Computed values

When Ti2Mn2CoS8 (space group C2/m) is calculated with r2SCAN + SOC, the orbital moment per Co atom for M ∥ [−0.39 0 1] is 0.063 Bohr magnetons, the orbital moment per Mn atom for M ∥ [−0.39 0 1] is 0.004 Bohr magnetons and the μ_orb of Mn (spins ∥ b) is 0.004 Bohr magnetons.